Simulation summary

1. amorphous InGaZnO4 (a-InGaZnO4), O atom (bonded to 2 In and 2 Zn; 3.91 Å from the defect) at an O vacancy (charge 0; the missing O was bonded to 2 In and 1 Ga; nearest metals In at 1.9 Å, In at 1.9 Å, Ga at 3.0 Å, In at 3.1 Å and Ga at 3.5 Å): DFT-r2SCAN (remark: such values missed their lab check; a learned potential made the glass) C_Q(¹⁷O) 2.06 MHz, η (EFG) 0.21